DFT results

* Ba2SrBiO6 (P-31c): r2SCAN meta-GGA product of resistivity and electron mean free path along the least favourable axis 122 ×10⁻¹⁶ Ω m², transport spin polarisation -100 %
* Zr2Mn2Sn (Cmmm): r2SCAN meta-GGA density of states at the Fermi level with spin-orbit coupling 0.74 per eV per atom